DFT (r2SCAN) gives cubic OsTcWSc [F-43m, cubic] a ⟨q_Bader⟩(Sc) of 1.51 e, a ⟨q_Bader⟩(W) of 0.55 e, a ⟨q_Bader⟩(Tc) of -0.57 e and a ⟨q_Bader⟩(Os) of -1.48 e.
r2SCAN+rVV10 gives C14H8Cl4N2OS [P-1] a ⟨q_Bader⟩(C) of 0.21 e, a ⟨q_Bader⟩(H) of 0.08 e, a ⟨q_Bader⟩(O) of -1.16 e, a ⟨q_Bader⟩(N) of -1.35 e, a ⟨q_Bader⟩(S) of 1.28 e and a ⟨q_Bader⟩(Cl) of -0.24 e.
DFT (r2SCAN) predicts that tetragonal AlIr₂Fe₄Si [P-4m2, tetragonal] has a ⟨q_Bader⟩(Fe) of 0.29 e, a ⟨q_Bader⟩(Ir) of -1.94 e, a ⟨q_Bader⟩(Al) of 2.07 e and a ⟨q_Bader⟩(Si) of 0.66 e.
DFT (r2SCAN) predicts that tetragonal BiNiMg [P4/nmm, tetragonal] has a ⟨q_Bader⟩(Mg) of 1.57 e, a ⟨q_Bader⟩(Ni) of -0.71 e and a ⟨q_Bader⟩(Bi) of -0.86 e.
DFT (r2SCAN) gives tetragonal GaAu₂AgSr [I-4m2, tetragonal] a ⟨q_Bader⟩(Sr) of 1.47 e, a ⟨q_Bader⟩(Ag) of -0.06 e, a ⟨q_Bader⟩(Au) of -0.88 e and a ⟨q_Bader⟩(Ga) of 0.36 e.
r2SCAN+rVV10 predicts that Ca2PbGeCl8 [P2/m] has a ⟨q_Bader⟩(Ca) of 1.61 e, a ⟨q_Bader⟩(Pb) of 1.36 e, a ⟨q_Bader⟩(Ge) of 1.23 e and a ⟨q_Bader⟩(Cl) of -0.73 e.
DFT (r2SCAN) gives La2Zn3Al [Imm2] a ⟨q_Bader⟩(La) of 1.40 e, a ⟨q_Bader⟩(Zn) of -0.95 e and a ⟨q_Bader⟩(Al) of 0.05 e.
r2SCAN+rVV10 predicts that tetragonal Li₂RbAsSe₄ [I-42m, tetragonal] has a ⟨q_Bader⟩(Rb) of 0.78 e, a ⟨q_Bader⟩(Li) of 0.90 e, a ⟨q_Bader⟩(As) of 0.69 e and a ⟨q_Bader⟩(Se) of -0.82 e.
r2SCAN+rVV10 predicts that AsSe2 [P21] has a ⟨q_Bader⟩(As) of 0.57 e and a ⟨q_Bader⟩(Se) of -0.28 e.
DFT (r2SCAN) predicts that monoclinic Al₂V₅ [C2/m, monoclinic] has a ⟨q_Bader⟩(V) of 0.07 e and a ⟨q_Bader⟩(Al) of -0.18 e.
r2SCAN+U predicts that triclinic Am₄Mn₃NiO₁₂ [P-1, triclinic] has a ⟨q_Bader⟩(Ni) of 1.34 e, a ⟨q_Bader⟩(Mn) of 1.86 e, a ⟨q_Bader⟩(Am) of 2.09 e and a ⟨q_Bader⟩(O) of -1.27 e.
DFT (r2SCAN) gives orthorhombic PtPdLa [Cmcm, orthorhombic] a ⟨q_Bader⟩(La) of 1.55 e, a ⟨q_Bader⟩(Pd) of -0.67 e and a ⟨q_Bader⟩(Pt) of -0.88 e.